Simulation summary

Compound, Symmetry, System, Theory, Remark, Result
oxidation of the Si-Si bond of SiH(SiH3)F-SiH3 (Si cluster model) by H2O2(aq) with F⁻(aq), -, "3 further explicit waters, etchant at 1 mol/L, its parts already together, multistep oxidation", LC-ωPBE-D3(BJ)/SMD//B3LYP-D4, this method missed its lab check, "Gibbs energy barrier at 25 °C (largest rise from the reactants or any minimum reached first, even off the path) 68.0 kJ/mol; log10 of the Eyring rate per bond in s⁻¹ (25 °C, 1 mol/L of preassociated etchant) 0.9"
β-Ga2O3, C2/m, "In on Ga's site next to S on O's site, charge +1, spin 1/2, on the O site with 3 Ga at a mean 1.91 Å and the Ga site with 6 O at a mean 2.00 Å, about C1 symmetry, nucleus: Ga with 5 O at 1.93 to 2.08 Å and 1 S at 2.34 Å, 2.34 Å from the atom with the most spin", PBEsol on HSE06 geometries, this charge is never the stable one, quadrupole coupling eQVzz/h of ⁶⁹Ga -8.23 MHz; net spin on the atom (in its Voronoi cell) 0.002 electrons
short-circuited Mo(110)/Pca2_1-ZrO2(001)/Mo(110) heterostructure, -, "8 cation planes thick, bcc Mo strained to fit the film, abrupt single-domain model, polarization counted from cubic fluorite, with 1/2 O removed and 1/2 N added for each outermost cation at its top interface, at the bottom electrode", RPBE on r2SCAN+rVV10 geometries, the same calculation in r2SCAN+rVV10 missed its lab check; includes any change in the interface's bonding, change in the electron barrier on polarization switching (pointing away from the electrode minus toward it) -0.03 eV
monoclinic HfO2(010) sandwiched between Mo(110) electrodes with 5.6 additional O atoms/nm², -, O atom (bonded to 3 Hf at 2.06 to 2.17 Å and 1 Mg at 2.28 Å; bonded to the added Mg; 4.4 Å into the monoclinic HfO2(010) from the electrode's outer plane) at Mg on Hf's site (3.2 Å into the monoclinic HfO2(010) from the electrode's outer plane) in a stack, r2SCAN ΔSCF, atoms' shifts narrowly missed their lab check; one small model of the interface; the oxide's binding energies are probably too high, "core-level O 1s binding energy (from the Fermi level, calibrated to one measured line) 530.71 eV"
chd adsorbed on Rh(111) precovered with 1.3 hfac per nm², -, "1.57 nm² cell, chd: 1,3-cyclohexadiene, hfac: hexafluoroacetylacetonate", r2SCAN+rVV10//rev-vdW-DF2, the same calculation in rev-vdW-DF2 missed its lab check on clean surfaces; the slab's lower magnetic state isn't used, adsorption energy (negative if bound) -3.03 eV
third transition state in the aqueous cleavage of the Si-Sb bond of SiH2(OH)-SbH2 (a cluster model of antimony-doped silicon) by F⁻ with NH4⁺, -, "3 further explicit waters, etchant at 1 mol/L, its parts already together, associative path; at this point: H transfer", ωB97M-V/SMD//B3LYP-D4, -, intrinsic atomic orbital charge on the central Si 1.43 e; intrinsic atomic orbital charge on the leaving Sb -0.24 e
amorphous In-Ga-Zn oxide (In:Ga:Zn = 3:1:2), -, "Zn atom (bonded to 5 O; 3.85 Å from the defect) at an O vacancy (charge 0; the missing O was bonded to 2 In, 1 Ga and 1 Zn; nearest metals In at 1.7 Å, Ga at 1.8 Å, In at 2.7 Å, Zn at 2.7 Å and Ga at 3.6 Å)", LAK on r2SCAN geometries, "such values missed their lab check; a learned potential made the glass; the sign means little, as η is near 1", quadrupole coupling C_Q of ⁶⁷Zn 16.1 MHz
hydroxyl-covered wurtzite-type ZnO(0001) with 5.6 bridged OH groups per nm², -, "band of the Zn-O stretch of O bonded to Mo and Zn (2 modes per cell) at the reacting site after the step O-H* + MoO2Cl2 → O-MoO2Cl* + HCl, 1.1 nm² cell", r2SCAN+rVV10, the slab has an unscreened polarization field; the product may have lower forms, mean length of the stretching bonds 1.979 Å; Cartesian force constant between the bond's two atoms (along the bond) 4.7 eV/Å²
crystalline LaF3, P-3c1, etch reaction LaF3(s) + 2 CF3COOH(g) → LaF(CF3COO)2(g) + 2 HF(g), r2SCAN+rVV10, -, overall reaction energy per atom removed 4.18 eV
AlMo3, Pm-3n, "randomly placed interstitial O atoms, 12.0 per 100 lattice sites", r2SCAN on PBEsol geometries, -, density of states at the Fermi level 0.49 states/(eV atom)
the reaction Ir(CF3C(O)CC(CF3)O)(CO)2* → Ir(CO)2* + CF3C(O)CC(CF3)O* on Ir(100), -, -, optB88-vdW//rev-vdW-DF2, this method puts whole depositions too far uphill, reaction energy (each species adsorbed separately) -0.40 eV
oxygen vacancy in amorphous In–Hf–O (In:Hf = 5:1), -, -, r2SCAN, "a learned potential made the glass; not checked against measurements; the RPA puts such levels lower in energy; leaves out sites that trap nothing; some of its traps are shallow in r2SCAN, and may ionise in a larger cell", "standard deviation over sites of the transition level (+2/0) 0.34 eV; standard deviation over sites of the transition level (+2/0, after any downhill hop at each charge) 0.32 eV; standard deviation over sites of the transition level (+2/0, with both charges kept at one site) 0.38 eV"
"partially Cl-substituted Ge(100)-(2×1) with one OH and one H per dimer and all OH on the same side of the row, 0.8 OH nm⁻² exchanged for Cl", -, "removal of one surface atom as GeCl(g), 1.28 nm² cell", RPBE//r2SCAN+rVV10, not checked against measurements; an upper bound, "removal energy (at the easiest site found, with any ligands taken from the surface) 3.66 eV"
interstitial Ge near the interface of HfO2/SiO2 on Si0.75Ge0.25(001) strained to Si, -, "0.3 Å into the Si0.75Ge0.25 from interface 4, the lower (001) face of Si0.75Ge0.25 against SiO2, bonded to 3 Ge + 2 Si at charge +2, bonded to 1 Ge + 1 H + 1 Si at charge -1", HISS, one site in one model; a metastable level in HSE06; the same calculation in HSE06 missed its lab check, transition level above valence band of Si0.75Ge0.25 (+2/+1) 0.00 eV
transition state of the gas-phase protolysis MoH2Cp2 + HBr → MoHCp2Br + H2, -, singlet path, ωB97X-D3(BJ), -, Mo-H distance (breaking bond) 2.38 Å; Mo-H Mayer bond order (breaking bond) 0.18; H-Br distance (breaking bond) 2.41 Å; H-Br Mayer bond order (breaking bond) 0.04; Mo-Br distance (forming bond) 3.31 Å; Mo-Br Mayer bond order (forming bond) 0.35
adsorbate-free NiAl(110), -, "ordered monolayer of the phosphonic acid C10H6F17O3P (R-PO(OH)2 → RPO3* + H2, R = 1H,1H,2H,2H-perfluorodecyl), 3.46 molecules per nm², 2 per cell", r2SCAN+rVV10 on rev-vdW-DF2 geometries, not checked against measurements, "reaction energy per molecule (from the uncoated surface and the gas, negative if favourable) -3.04 eV; work function of the uncoated surface 4.87 eV"